Computed values

Cl₂ adsorbed at the bare (1̄11) face of monoclinic ZrO₂ (coverage 0.75 per nm², reacted: split into Cl (on O) and Cl (on Zr), 1 Cl-Cl bond opened) was studied in ωB97M-V//r²SCAN+rVV10 (remark: not checked against measurements; other products may be lower), where its reactive adsorption energy relative to the gas-phase molecule (negative = exothermic) equals -1.56 eV.
XeF₂ on H-terminated Si(111), all top-layer Si dangling bonds capped by H (coverage 0.87 per nm², reacted: split into Xe (unbound), F (on Si) and HF (with H from the surface, unbound), 2 Xe-F bonds opened) was studied in r²SCAN+rVV10 (remark: not checked against measurements; other products may be lower), where its reactive adsorption energy relative to the gas-phase molecule (negative = exothermic) equals -5.58 eV.
Within rev-vdW-DF2, RuO₄ on a (2×2)-O overlayer at hcp hollows on Ru(0001), θ_O = 1/4 ML (coverage 0.99 per nm², reacted: split into RuO2 (on Ru) and 2 × O (on Ru), 2 Ru-O bonds opened) (remark: not checked against measurements; other products may be lower) is found to have a reactive adsorption energy relative to the gas-phase molecule (negative = exothermic) of -4.15 eV.
Within rev-vdW-DF2//r²SCAN+rVV10, XeF₂ adsorption complex on hydroxylated m-HfO₂(1̄11) (2.3 terminal OH/nm², 2.3 bridging OH/nm², 2.3 H₂O/nm²) (coverage 0.76 per nm², reacted: split into Xe (unbound) and 2 × F (on Hf), 2 Xe-F bonds opened) (remark: not checked against measurements; other products may be lower) is found to have a reactive adsorption energy relative to the gas-phase molecule (negative = exothermic) of -2.30 eV.
atomic F adsorbed on α-cristobalite SiO2(101) with 2.4 OSiMe3 and 2.4 OH per nm² (coverage 0.61 per nm², reacted: on 1 Si, CH3 came loose from the slab, and in the surface 1 Si-C bond opened) was studied in ωB97M-V//r²SCAN+rVV10 (remark: not checked against measurements; one of several forms of this termination; other products may be lower), where its reactive adsorption energy relative to the gas-phase molecule (negative = exothermic) equals -3.30 eV.
Within HSE06-D3//r²SCAN+rVV10, CF₂ adsorption on GaN(0001) covered by OH on 0.75 and H₂O on 0.25 of the top Ga atoms (coverage 0.95 per nm², reacted: CHF2 (with H from the surface, on O)) (remark: not checked against measurements; the slab has an unscreened polarization field; the surface is metastable, as it has a lower form; other products may be lower) is found to have a reactive adsorption energy relative to the gas-phase molecule (negative = exothermic) of -3.00 eV.
Within r²SCAN+rVV10, SiCl₄ adsorbed at the bare (100) face of cubic TaN, distorted (coverage 0.65 per nm², reacted: split into Si (on N) and 4 × Cl (on Ta), 4 Si-Cl bonds opened) (remark: this method missed its lab check; the thin slab distorts; the surface is metastable, as it has a lower form; other products may be lower) is found to have a reactive adsorption energy relative to the gas-phase molecule (negative = exothermic) of -4.17 eV.
Within RPBE, Cl₂ on clean CoSi₂(111) with a Si-Co-Si trilayer termination (coverage 0.91 per nm², reacted: split into 2 × Cl (on Co and Si), 1 Cl-Cl bond opened) (remark: not checked against measurements) is found to have a reactive adsorption energy relative to the gas-phase molecule (negative = exothermic) of -3.14 eV.
Within r²SCAN+rVV10, SiH₂Cl₂ on bare TiN(111) (Ti termination) (coverage 1.08 per nm², reacted: split into SiH2 (on Ti) and 2 × Cl (on Ti), 2 Si-Cl bonds opened) (remark: this method missed its lab check; the slab's magnetism is unchecked; the slab's magnetism is probably much exaggerated; other products may be lower) is found to have a reactive adsorption energy relative to the gas-phase molecule (negative = exothermic) of -6.63 eV.
Within r²SCAN+rVV10, HBr on the bare GaAs(110) surface (coverage 0.74 per nm², reacted: split into Br (on Ga) and H (on As), 1 Br-H bond opened) (remark: this method missed its lab check; other products may be lower) is found to have a reactive adsorption energy relative to the gas-phase molecule (negative = exothermic) of -1.25 eV.
Within vdW-DF2, SiH(NMe2)3 adsorbed on bare NiAl(110) (coverage 1.08 per nm², reacted: split into SiC6H18N3 (on Al and Ni) and H (on Ni), 1 Si-H bond opened) (remark: the same calculation in r2SCAN+rVV10 missed its lab check; other products may be lower) is found to have a reactive adsorption energy relative to the gas-phase molecule (negative = exothermic) of -0.60 eV.
adsorbed NF₃ on a bare α-Al₂O₃ (0001) surface (coverage 0.73 per nm², reacted: split into NO (with O from the surface, unbound) and 3 × F (on Al), 3 F-N bonds opened) was studied in RPBE-D3//r²SCAN+rVV10 (remark: not checked against measurements; other products may be lower), where its reactive adsorption energy relative to the gas-phase molecule (negative = exothermic) equals -6.79 eV.
HI on unpassivated, bare Mo(110) (coverage 0.89 per nm², reacted: split into I (on Mo) and H (on Mo), 1 I-H bond opened) was studied in r²SCAN+rVV10 (remark: this method missed its lab check; other products may be lower), where its reactive adsorption energy relative to the gas-phase molecule (negative = exothermic) equals -3.69 eV.
Within ωB97M-V//r²SCAN+rVV10, HBr on the fluorinated (111) surface of bixbyite Y₂O₃ carrying 3.1 bridging F atoms per nm² (coverage 0.52 per nm², reacted: split into Br (on Y) and H (on O), 1 Br-H bond opened) (remark: not checked against measurements; other products may be lower) is found to have a reactive adsorption energy relative to the gas-phase molecule (negative = exothermic) of -2.94 eV.
Within r²SCAN+rVV10, HBr on the bare InP(110) surface (coverage 0.68 per nm², reacted: split into Br (on In) and H (on P), 1 Br-H bond opened) (remark: this method missed its lab check; other products may be lower) is found to have a reactive adsorption energy relative to the gas-phase molecule (negative = exothermic) of -1.60 eV.
WOCl4 adsorbed on bare anatase TiO2(101) (coverage 0.86 per nm², reacted: split into WOCl3 (on O and Ti) and Cl (on Ti), 1 W-Cl bond opened) was studied in r²SCAN+rVV10 (remark: not checked against measurements; other products may be lower), where its reactive adsorption energy relative to the gas-phase molecule (negative = exothermic) equals -1.82 eV.
Within RPBE-D3//r²SCAN+rVV10, N₂O/Si₀.₅Ge₀.₅(100)-p(2×2), bare surface, buckled dimers (coverage 0.82 per nm², reacted: split into N2 (unbound) and O (on Si), 1 N-O bond opened) (remark: the same calculation in r2SCAN+rVV10 missed its lab check; one random arrangement of the alloy; other products may be lower) is found to have a reactive adsorption energy relative to the gas-phase molecule (negative = exothermic) of -3.78 eV.
Si(OEt)4 adsorbed on bare rutile SnO2(110) (coverage 0.78 per nm², reacted: split into SiC6H15O3 (on O and Sn) and C2H5O (on Sn), 1 Si-O bond opened) was studied in ωB97M-V//r²SCAN+rVV10 (remark: not checked against measurements; depends on the slab's thickness; other products may be lower), where its reactive adsorption energy relative to the gas-phase molecule (negative = exothermic) equals -3.94 eV.
Within RPBE-D3//r²SCAN+rVV10, HCl on the bare NiO(100) surface (coverage 0.73 per nm², reacted: split into Cl (on Ni) and H (on O), 1 Cl-H bond opened) (remark: not checked against measurements; no Hubbard U) is found to have a reactive adsorption energy relative to the gas-phase molecule (negative = exothermic) of -1.15 eV.
hexafluoroacetylacetone (enol) adsorbed on bare β-Ga2O3(010) (coverage 0.73 per nm², reacted: split into C5HO2F6 (on Ga and O) and H (on O), 1 O-H bond opened) was studied in r²SCAN+rVV10 (remark: not checked against measurements; the surface is metastable, as it has a lower form; other products may be lower), where its reactive adsorption energy relative to the gas-phase molecule (negative = exothermic) equals -3.26 eV.
Within rev-vdW-DF2//r²SCAN+rVV10, AlCl₃ on fluorinated wurtzite ZnO(101̄0), surface F density 11.9 × 10¹⁴ cm⁻² (coverage 0.75 per nm², reacted: split into AlCl2 (on F and O) and Cl (on Zn), 1 Al-Cl bond opened) (remark: not checked against measurements; counts from the monomer, though the vapour can be largely dimers; the surface is metastable, as it has a lower form; other products may be lower) is found to have a reactive adsorption energy relative to the gas-phase molecule (negative = exothermic) of -2.31 eV.
XeF₂ adsorption on Ge(100)-2×1 with a single Cl on each atom of every dimer (coverage 0.78 per nm², reacted: split into Xe (unbound) and 2 × F (on Ge), 2 Xe-F bonds opened) was studied in ωB97M-V//r²SCAN+rVV10 (remark: not checked against measurements; other products may be lower), where its reactive adsorption energy relative to the gas-phase molecule (negative = exothermic) equals -5.65 eV.
O₃ on the bare In₀.₅Ga₀.₅As(110) surface (coverage 0.69 per nm², reacted: split into O2 (on As and Ga) and O (on As and Ga), 1 O-O bond opened) was studied in RPBE-D3//r²SCAN+rVV10 (remark: the same calculation in r2SCAN+rVV10 missed its lab check; the alloy is an ordered stand-in; other products may be lower), where its reactive adsorption energy relative to the gas-phase molecule (negative = exothermic) equals -3.82 eV.
(3-aminopropyl)triethoxysilane adsorbed on bare RuO2(110) (coverage 0.85 per nm², reacted: split into SiC7H18NO2 (on O and Ru) and C2H5O (on Ru), 1 Si-O bond opened) was studied in rev-vdW-DF2 (remark: the same calculation in r2SCAN+rVV10 missed its lab check; other products may be lower), where its reactive adsorption energy relative to the gas-phase molecule (negative = exothermic) equals -3.78 eV.